Simulation summary

crystal & space group & case & theory & result \\
\hline
Mn2C & Pnnm & (101) surface & r2SCAN meta-GGA & H adsorption energy (r2SCAN) -0.37 eV; N adsorption energy (r2SCAN) -0.46 eV; r²SCAN adsorption energy difference ΔE_H* − ΔE_N* 0.092 eV \\
tetragonal Ga$_{2}$SiTe & I$\bar{4}$2d, No. 122 & - & DD-r2SCANH with spin-orbit coupling & DD-r2SCANH minimum direct gap minus fundamental gap 0.13 eV \\